Calculated properties

When the reaction Al(CH3)Cl2* → AlCl2* + CH3* on Al/Ru-terminated RuAl(110) is calculated with RPBE//rev-vdW-DF2 (remark: this method puts whole depositions too far uphill), the ΔE$_{rxn}$ (species adsorbed separately) is 0.12 eV.
When the dissociation of adsorbed N$_2$H$_4$ into 2 adsorbed NH$_2$ on Ru(0001) with 2.0 preadsorbed CH$_2$CHCHCH$_2$ per nm² (periodic surface cell of 1.02 square nanometres) is calculated with r2SCAN+rVV10//rev-vdW-DF2 (remark: not checked against measurements), the ΔE$_{rxn}$ (species adsorbed separately) is -2.04 eV.